Computed values

Within r2SCAN, Ti at the Σ7 (0001) twist boundary in hexagonal close-packed Ru (Ru-site substitution, d = 1.1 Å from the GB plane, GB area per solute 1.33 nm²) (remark: this method missed its lab check) is found to have a segregation energy from a substitutional site in bulk Ru (negative if bound) of -0.33 eV.